{"formula": "hexagonal Sr₃GaN₃ (strontium gallium nitride)", "sg": "P6₃/m", "xc": "r2SCAN+rVV10", "magnetic moment [μB per atom]": 0.00}
{"formula": "orthorhombic La₂NiCu₃ intermetallic", "sg": "Pmm2", "xc": "DFT (r2SCAN)", "magnetic moment [μB per atom]": 0.00}